## clean RuAl(110), surface Ru atom (bonded to 6 Al and 4 Ru, and to N and Al of the adsorbate; 0.2 Å above the adsorbate-free surface's top heavy atom; one of 2 alike) beside intact adsorbed Al(NMe2)3, coverage 1.00 per nm²
RPBE ΔSCF on r2SCAN+rVV10 geometries results
remark: its lab check passed, but had no case like this
Ru 3d5/2 chemical shift referenced to the substrate's own Ru 3d5/2 line: 0.26 eV